Simulation summary

1. amorphous In-Ga-Zn oxide (In:Ga:Zn = 5:1:6), O atom (bonded to 1 In and 3 Zn; 3.76 Å from the defect) at an O vacancy (charge 0; the missing O was bonded to 2 In and 2 Zn; nearest metals In at 1.7 Å, Zn at 1.7 Å, In at 2.4 Å, Zn at 2.7 Å and Zn at 3.1 Å): r2SCAN (remark: not checked against measurements; a learned potential made the glass; with the core hole its sign may differ) initial-state O 1s core-level shift (CLS) from the mean O binding energy in the defect-free film 0.31 eV, initial-state O 1s core-level shift (CLS) from the same atom's binding energy in the pristine structure 0.13 eV
2. a-Ga-Zn-O (cation ratio Ga:Zn = 5:1), O vacancy holding one H (charge +1): r2SCAN (remark: not checked against measurements; a learned potential made the glass; without the cell's charged background, about 0.2 eV higher per unit of positive charge; with the core hole its sign may differ; some sites include a lasting rearrangement of the glass) site-averaged initial-state chemical shift of the O 1s binding energy (mean for neighbouring O atoms up to 4 Å from the defect, relative to their own defect-free values, 24 defect sites) 0.11 eV, initial-state O 1s binding energy shift (averaged over O atoms within 4 Å of the defect, relative to the same atoms in the defect-free structure, minimum of 24 sites) -0.08 eV, initial-state O 1s binding energy shift (averaged over O atoms within 4 Å of the defect, relative to the same atoms in the defect-free structure, maximum of 24 sites) 0.33 eV
3. amorphous In-Ga oxide (In:Ga = 2:1), O atom (bonded to 4 In; 2.91 Å from the defect) at interstitial H (charge +1; as a hydroxyl; nearest metals Ga at 2.3 Å, In at 2.4 Å, Ga at 2.6 Å, In at 3.0 Å and In at 3.4 Å): r2SCAN (remark: not checked against measurements; a learned potential made the glass; without the cell's charged background, about 0.2 eV higher per unit of positive charge; with the core hole its sign may differ) initial-state O 1s core-level shift (CLS) from the mean O binding energy in the defect-free film -0.18 eV, initial-state O 1s core-level shift (CLS) from the same atom's binding energy in the pristine structure 0.27 eV
4. amorphous InGaZnO4, O atom (bonded to 2 In and 2 Zn; 3.99 Å from the defect) at an O vacancy with one H 2.6 Å away (charge -1; as H on metal; the missing O was bonded to 1 In, 1 Ga and 1 Zn; the metals nearest to the vacant site are In at 1.5 Å, Ga at 1.6 Å, Ga at 2.6 Å, Ga at 3.5 Å and Ga at 3.6 Å): r2SCAN (remark: not checked against measurements; a learned potential made the glass; the structure isn't a minimum in HSE06; metals trap two of the electrons, and in HSE06 such forms are almost never as stable as charge +1; without the cell's charged background, about 0.2 eV higher per unit of positive charge; with the core hole its sign may differ) initial-state O 1s core-level shift (CLS) from the mean O binding energy in the defect-free film 0.11 eV, initial-state O 1s core-level shift (CLS) from the same atom's binding energy in the pristine structure -0.39 eV
5. amorphous In-Ga-Zn-O (In:Ga:Zn = 1:3:6), O atom (bonded to 2 In and 2 Zn; 2.84 Å from the defect) at an O vacancy (charge 0; the missing O was bonded to 3 In and 1 Zn; nearest metals In at 2.0 Å, Zn at 2.4 Å, In at 2.5 Å, In at 2.5 Å and In at 3.0 Å): r2SCAN (remark: not checked against measurements; a learned potential made the glass; it may ionize in a larger cell; with the core hole its sign may differ) initial-state O 1s core-level shift (CLS) from the mean O binding energy in the defect-free film -0.32 eV, initial-state O 1s core-level shift (CLS) from the same atom's binding energy in the pristine structure 0.21 eV
6. amorphous In-Ga-Zn-O (In:Ga:Zn = 2:1:2), O atom (bonded to 3 In and 1 Zn; 3.55 Å from the defect) at an O vacancy (charge 0; the missing O was bonded to 3 In and 1 Zn; nearest metals In at 1.7 Å, Zn at 1.8 Å, In at 2.1 Å, In at 2.6 Å and Zn at 3.5 Å): r2SCAN (remark: not checked against measurements; a learned potential made the glass; with the core hole its sign may differ) initial-state O 1s core-level shift (CLS) from the mean O binding energy in the defect-free film -0.07 eV, initial-state O 1s core-level shift (CLS) from the same atom's binding energy in the pristine structure -0.16 eV
7. a-In-Zn-O (cation ratio In:Zn = 1:2), O atom (bonded to 2 In and 2 Zn; 3.82 Å from the defect) at interstitial H (charge -1; as a hydroxyl; nearest metals Zn at 2.4 Å, Zn at 2.4 Å, Zn at 2.4 Å, Zn at 2.4 Å and In at 2.5 Å): r2SCAN (remark: not checked against measurements; a learned potential made the glass; it may ionize in a larger cell; metals trap two of the electrons, and in HSE06 such forms are almost never as stable as charge +1; without the cell's charged background, about 0.2 eV higher per unit of positive charge; with the core hole its sign may differ) initial-state O 1s core-level shift (CLS) from the mean O binding energy in the defect-free film -0.45 eV, initial-state O 1s core-level shift (CLS) from the same atom's binding energy in the pristine structure 0.01 eV
8. amorphous Ga-Zn oxide (Ga:Zn = 1:1), O atom (bonded to 1 Ga and 3 Zn; 2.28 Å from the defect) at interstitial H (charge -1; as H on metal; nearest metals Ga at 1.5 Å, Zn at 2.1 Å, Ga at 2.7 Å, Zn at 2.9 Å and Ga at 3.1 Å): r2SCAN (remark: not checked against measurements; a learned potential made the glass; usually not the lowest form at this charge; includes a lasting rearrangement of the glass; without the cell's charged background, about 0.2 eV higher per unit of positive charge; with the core hole its sign may differ) initial-state O 1s core-level shift (CLS) from the mean O binding energy in the defect-free film 0.16 eV, initial-state O 1s core-level shift (CLS) from the same atom's binding energy in the pristine structure 0.06 eV
9. a-In-Ga-O (cation ratio In:Ga = 1:2), O atom (bonded to 2 In and 1 Ga; to 3 In and 1 Ga without the defect; 3.82 Å from the defect) at interstitial H (charge -1; as H on metal; nearest metals Ga at 1.8 Å, In at 2.0 Å, In at 2.7 Å, Ga at 3.2 Å and In at 3.4 Å): r2SCAN (remark: not checked against measurements; a learned potential made the glass; usually not the lowest form at this charge; without the cell's charged background, about 0.2 eV higher per unit of positive charge; with the core hole its sign may differ) initial-state O 1s core-level shift (CLS) from the mean O binding energy in the defect-free film -0.42 eV, initial-state O 1s core-level shift (CLS) from the same atom's binding energy in the pristine structure -0.11 eV
10. a-In-Ga-O (cation ratio In:Ga = 1:5), O atom (bonded to 1 In and 3 Ga; to 1 In and 2 Ga without the defect; 3.92 Å from the defect) at an O vacancy (charge +2; the missing O was bonded to 3 Ga; nearest metals Ga at 1.9 Å, Ga at 2.2 Å, Ga at 2.8 Å, Ga at 3.0 Å and Ga at 3.3 Å): r2SCAN (remark: not checked against measurements; a learned potential made the glass; includes a lasting rearrangement of the glass; without the cell's charged background, about 0.2 eV higher per unit of positive charge; with the core hole its sign may differ) initial-state O 1s core-level shift (CLS) from the mean O binding energy in the defect-free film -0.20 eV, initial-state O 1s core-level shift (CLS) from the same atom's binding energy in the pristine structure -0.40 eV
11. amorphous In-Zn oxide (In:Zn = 1:1), O atom (bonded to 2 In and 2 Zn; 3.32 Å from the defect) at an O vacancy (charge +2; the missing O was bonded to 4 In; nearest metals In at 1.7 Å, In at 2.5 Å, In at 2.7 Å, In at 2.7 Å and Zn at 3.5 Å): r2SCAN (remark: not checked against measurements; a learned potential made the glass; the structure isn't a minimum in HSE06; without the cell's charged background, about 0.2 eV higher per unit of positive charge; with the core hole its sign may differ) initial-state O 1s core-level shift (CLS) from the mean O binding energy in the defect-free film 0.40 eV, initial-state O 1s core-level shift (CLS) from the same atom's binding energy in the pristine structure 0.11 eV
12. amorphous In-Ga-Zn-O (In:Ga:Zn = 3:2:1), O atom (bonded to 4 In; 3.95 Å from the defect) at an O vacancy holding one H (charge +1; as H on metal; the missing O was bonded to 4 In; nearest metals In at 2.0 Å, In at 2.2 Å, In at 2.2 Å, In at 2.3 Å and Ga at 3.3 Å): r2SCAN (remark: not checked against measurements; a learned potential made the glass; without the cell's charged background, about 0.2 eV higher per unit of positive charge; with the core hole its sign may differ) initial-state O 1s core-level shift (CLS) from the mean O binding energy in the defect-free film 0.04 eV, initial-state O 1s core-level shift (CLS) from the same atom's binding energy in the pristine structure 0.04 eV